Q: What does r2SCAN give for the (10-10) surface of NaSrAs [P-62m]?
A: The specific surface energy is 0.75 J/m².

Task: estimate the r2SCAN result for ordered In0.5Ga0.5As0.5P0.5(01-18) surface [R3m].
Answer: specific surface energy 0.61 J/m²

Task: estimate the r2SCAN+rVV10 result for NbW3(1 1 0) surface [Fm-3m].
Answer: specific surface energy 3.63 J/m²

Task: estimate the r2SCAN result for YVFe11(1 1 0) surface [Imm2].
Answer: specific surface energy 2.24 J/m²